DFT results

Q: What does optB88-vdW give for a (100)-oriented surface of lanthanum hafnium arsenide (La4HfAs5) (I4) (14.1 Å thick)?
A: The work function is 3.18 eV.

Task: estimate the HSE06 result for a (10-10)-oriented surface of Zr2VCo3 intermetallic (P63/mmc) (8.7 Å thick).
Answer: work function 3.47 eV

Q: What does WC give for the (11-20) surface of Ta4SnC2P (P-6m2) (4.9 Å film)?
A: The work function is 3.75 eV.

Task: estimate the r²SCAN+SOC result for a (110)-oriented surface of Heusler TiPd2Al (Fm-3m) (19.7 Å thick).
Answer: work function 4.30 eV

Task: estimate the BEEF-vdW result for a (110)-oriented surface of titanium manganese rhodium germanide (TiMnRhGe) (F-43m) (8.4 Å thick).
Answer: work function 4.53 eV

Q: What does r²SCAN+SOC give for a (010)-oriented surface of ordered ScPtGa1.5Al0.5 (Cm) (10.5 Å thick)?
A: The work function is 4.45 eV.

Q: What does HSE06 give for a (110)-oriented surface of vanadium gallium carbide (V3GaC) (Cmcm) (8.5 Å thick)?
A: The work function is 3.54 eV.

Q: What does rev-vdW-DF2 give for a 2D form of hafnium bismuth telluride (HfBiTe) (R-3m) (3L) (remark: doubtful)?
A: The work function is 4.79 eV.

Q: What does BEEF-vdW give for a (001)-oriented surface of MgScGa intermetallic (Pnma) (12.4 Å thick)?
A: The work function is 4.06 eV.

Q: What does r²SCAN+SOC give for the (001) surface of LaAlGe2 (Cmcm) (11.8 Å film)?
A: The work function is 3.61 eV.

Task: estimate the HSE06 result for the (110) surface of Sr2MgZn (P4/mmm) (11.0 Å film).
Answer: work function 2.60 eV

Q: What does PBEsol give for a (001) surface slab of magnesium copper phosphide (MgCu4P2) (~9 Å thick, indexed on the ordered crystal's axes)?
A: The work function is 4.83 eV.

Q: What does PBEsol give for a (001)-oriented surface of ScIrGa2 intermetallic (P21/m) (14.4 Å thick)?
A: The work function is 3.57 eV.

Q: What does HSE06 give for a (001) surface slab of Y5GeTe4 (thickness ~9 Å, Sc replacing the outermost Y atoms)?
A: The work function is 3.32 eV.

Q: What does r2SCAN give for the (100) surface of MgLaRhGe2 (I-4m2) (10.4 Å film)?
A: The work function is 3.63 eV.

Q: What does PBEsol give for a (100)-oriented surface of Zr2Ni2In intermetallic (Cmmm) (7.8 Å thick)?
A: The work function is 3.98 eV.

Task: estimate the WC result for a (110) film of PdCu4Zn5 (about 8 Å thick, with Mg for the outermost Zn).
Answer: work function 3.67 eV

Task: estimate the optB88-vdW result for the (010) surface of TiNbNi (Ima2) (12.1 Å film).
Answer: work function 3.26 eV

Q: What does r2SCAN give for a (001)-oriented surface of scandium copper sulfide (Sc2CuS) (Cmcm) (11.2 Å thick)?
A: The work function is 3.25 eV.

Task: estimate the r2SCAN result for a (010)-oriented surface of RuAsSe (P21/c) (9.1 Å thick).
Answer: work function 4.67 eV

Task: estimate the PBEsol result for a (10-10)-oriented surface of iron arsenide (Fe3As) (P63/mmc) (8.7 Å thick).
Answer: work function 4.60 eV

Q: What does r2SCAN give for a (11-20)-oriented surface of CoNiAl6 intermetallic (R3m) (5.5 Å thick)?
A: The work function is 4.28 eV.

Task: estimate the rMS-RPBEl result for the (110) surface of Y3ScIn4 (P4/mmm) (12.9 Å film).
Answer: work function 3.51 eV

Task: estimate the PBEsol+SOC result for a (110)-oriented surface of MoFe2Pt3 intermetallic (P4/mmm) (3.8 Å thick).
Answer: work function 5.03 eV